DFT results

formula & symmetry & functional & electronic density of states near the Fermi level (within about 0.4 eV) [states/eV per atom] & G$_{Hill}$ [GPa] & isotropic Young's modulus in the Voigt–Reuss–Hill (VRH) scheme [GPa] & elastic stiffness c11 [GPa] & elastic stiffness c12 [GPa] & elastic stiffness c13 [GPa] \\
\hline
La$_4$In$_3$ & #148 & GGA-PBEsol & 1.024 & 17.97 & 48.08 & 83.10 & 39.96 & 25.87 \\